Computed values

- BiClO, nanosheet: SevenNet-0 (machine-learned potential) formation energy per atom -1.33 eV/atom
- AgCoCu₃ (space group No. 160): vdW-DF-C09 (remark: doubtful: it includes the strain energy of another functional's geometry) formation energy per atom 0.19 eV/atom
- Mg₂S₂SeZn (space group No. 107): OFR2 formation energy per atom -1.15 eV/atom
- Al₄Ni₂TiW (space group No. 25): PET-OMat-S (machine-learned potential) formation energy per atom -0.30 eV/atom
- CoInNi₂Sb (space group No. 156): RPA@r2SCAN formation energy per atom 0.01 eV/atom
- Fe3Co4Ge2 (space group P-3m1): SevenNet-l3i5 (machine-learned potential) formation energy per atom -0.19 eV/atom
- AgCu₂Ti (space group No. 25): SevenNet-0 (machine-learned potential) formation energy per atom 0.07 eV/atom
- BaGa₂InMg (space group No. 22): GGA-PBEsol formation energy per atom -0.44 eV/atom
- YIn2Hf3C5N (space group P1): optPBE-vdW (remark: doubtful: it includes the strain energy of another functional's geometry) formation energy per atom -0.24 eV/atom
- GaMnNO (space group No. 29): vdW-DF-cx (remark: not the ground state; doubtful: it includes the strain energy of another functional's geometry) formation energy per atom -1.04 eV/atom
- BaP₂Ta (space group No. 166): HSE (remark: doubtful: it includes the strain energy of another functional's geometry) formation energy per atom -0.87 eV/atom
- BaCoZnAl (space group R3m): HSE (remark: doubtful: it includes the strain energy of another functional's geometry) formation energy per atom 0.06 eV/atom